gaseous WCl4(OiPr)2⁺, doublet, cation of: tetrachlorodiisopropoxotungsten
functional: ωB97X-D3(BJ)
remark: the ion is at best metastable
shortest W–Cl bond length (central atom to ligand): 2.219 Å
max. central atom-ligand distance d(W-Cl): 2.472 Å
W–O interatomic distance (central atom to ligand): 1.794 Å
θ_min(Cl–W–Cl): 62 °
largest ∠Cl–W–Cl: 157 °
smallest angle between W–Cl and W–O bonds at the same W atom: 84 °